According to r2SCAN+rVV10 with HSE06 band edges, W3Te2Se4 [P-6m2] (remark: only lower bounds) has a p-type pinning energy E_pin(p) − E_VBM of -1.66 eV and an n-type pinning energy below the conduction band minimum of -0.65 eV.

As measured, the (100) surface of C (Fd-3m) has an electron affinity of 0.8 eV (diamond, (100) face). At the HSE06 level, a (100) slab of cubic diamond (carbon) (C termination above C, from the bulk band edges) shows a CBM depth below vacuum of 1.20 eV.

At the r2SCAN level, a (111) slab of Ti-Nb-Fe compound TiNbFe4 [F-43m] (3 Fe termination above Nb and, on the other side, Ti termination above Fe) shows an average surface energy of 2.67 J/m^2 and a directionally averaged mean tensile surface stress f of 1.3 N/m.

At the r2SCAN level, a (010) slab of vanadium chromium boride (VCrB3) [Cmcm] (Cr termination above B) shows a tensile surface stress τ averaged over in-plane directions of -1.5 N/m.

According to r2SCAN+rVV10 with HSE06 band edges, Al on Mg's site in Bi2MgSe4 [R-3m] has a (+1/0) donor level above the valence band of 1.20 eV and a (+1/0) donor level below the conduction band of 0.00 eV.

According to r2SCAN, a (11-1) slab of sodium palladium fluoride (Na2PdF4) [P21/c] (F termination above F and F, from the bulk band edges) has an ionization potential (IP) of 5.86 eV.

According to HSE06, gallium-site iron paired with gallium-site germanium in gallium nitride has a complex binding energy for Fe_Ga⁰ + Ge_Ga⁺¹ -> (Fe_Ga–Ge_Ga)⁺¹ (positive if bound) of 0.01 eV and a complex binding energy for Fe_Ga⁻¹ + Ge_Ga⁺¹ -> (Fe_Ga–Ge_Ga)⁰ (positive if bound) of 0.55 eV.

According to r2SCAN+rVV10, FeTaTe3 [P21/m] has a ΔE_hull of 0.0 meV atom⁻¹, an energy of cohesion of 4.46 eV/atom, a ρ_calc of 7.69 g cm⁻³ and a ΔH_f (incl. SOC) of -0.302 eV/atom.

According to r2SCAN, a (120) slab of AlNOZn [Pca21] (AlNOZn termination above AlNOZn) has an energy of filled surface states above the top of the valence band of 0.54 eV, a lowest empty surface level below the bottom of the conduction band of 0.14 eV and a tensile surface stress τ averaged over in-plane directions of -1.5 N/m.

According to HSE06, a hydrogen vacancy in potassium strontium cobalt hydride (KSrCoH6) [F-43m] has a (+1/0) donor level above the valence band of 2.10 eV and a (+1/0) donor level below the conduction band of 2.27 eV.

According to r2SCAN, a (101) slab of Y-Sc compound YSc [Pmma] (Sc termination above Sc) has a work function Φ of 2.99 eV.

According to r2SCAN with HSE06 band edges, a silver vacancy in AgPS4Zn [Pna21] (remark: further charges may be stable) has a (+1/0) donor level above the valence band of 0.41 eV, a (+1/0) donor level below the conduction band of 2.98 eV, a (0/-1) acceptor level above the valence band of 0.52 eV and a (0/-1) acceptor level below the conduction band of 2.87 eV.